DFT results

crystal; space group; system; functional; result
BaSbH; R3m; -; r²SCAN; formation energy -0.75 eV per atom
cadmium hafnate; R3̄; (101̄0) in-plane biaxial strain of +1.6%; GGA-PBEsol; lowest optical phonon at the zone centre (negative if imaginary) 96.75 cm⁻¹